DFT results

Calculations on a (100)-oriented orthorhombic titanium monosilicide surface (space group No. 65) (9.0 Å thick film) with DFT-PBEsol yield a work function of 3.9 eV.
With HSE06@PBE, we obtain for a (001)-oriented rutile-type silicon dioxide surface (8.1 Å thick film) an electron affinity of 3.8 eV. Experimentally, SiO2 (phase not stated) has an electron affinity of 0.9 eV.